Calculated properties

Compound	System	Method	a_iso(¹⁷O) [MHz]	¹⁷O dipolar hyperfine coupling T (A∥ = a_iso + 2T) [MHz]	¹⁷O quadrupolar coupling constant CQ [MHz]	Voronoi atomic spin population ρ [electrons]
alpha-quartz SiO₂	(Ga_Si–N_O) defect complex, charge 0, spin 1, about C1 symmetry, nucleus: O with 2 Si at 1.59 to 1.63 Å, 2.7 Å from the atom with the most spin	DD-PBE0 on HSE06 geometries	-2.68	-0.97	-5.21	0.011